Computed values

RbLa2Mn2O7 (I4/mmm)
functional: PBEsol+DMFT at 600 K, paramagnetic, with an assumed rate for phonons
electrical resistivity at 600 K from dynamical mean-field theory: 786 μΩ-cm
thermopower at 600 K from DMFT: -14.5 μV K⁻¹

Tl3S2 (Pm)
functional: r²SCAN+rVV10
net magnetic moment μ: 0.00 μB/atom

HfTi2C3 (No. 71)
functional: r2SCAN
shear modulus G: 187 GPa
tensile modulus: 451 GPa

LiSr4In3 (No. 166)
functional: r²SCAN+rVV10
enthalpy of formation: -0.43 eV/atom